Computed values

MACE-MPA-0 (machine-learned potential) predicts that tetragonal ordered SnZr0.5Ti0.5O3 (No. 123) has an average volume per atom of 14 Å³ per atom.

PBEsol gives monoclinic AuAl2Bi2 (No. 15) (-0.5% [001] uniaxial strain) a longest Al–neighbour distance in the first coordination sphere of 2.596 Å and a ⟨ε⊥⟩ of 0.149 %.